Simulation summary

r2SCAN predicts that Cu3Al2(001) (space group C2/m) (5.2 Å film) has a work function of 4.56 eV.
HSE03 predicts that HfPdSi(010) (space group Pnma) (3.9 Å film) has a work function of 4.48 eV.
rev-vdW-DF2 gives TiW2(010) (space group Cmmm) (13.5 Å film) a work function of 4.69 eV.
PBEsol predicts that Sb2InP3(11-20) (space group P-6m2) (4.6 Å film) has a work function of 4.65 eV.